* Ti (titanium) (No. 194), Rh replacing Ti at the I_2 fault, (0001) plane,: r2SCAN (remark: this method probably overstates the magnetism) magnetic moment of Rh (on the site nearest the fault plane) 0.01 μB
* Rh interstitial in a-Ti37Al27C36, geometry-optimized from the largest cavities, site average: r2SCAN (remark: a learned potential made the glass) magnetic moment of Rh (at rest) 0.0 μB, distance from Rh to its nearest atom (at rest) 2.16 Å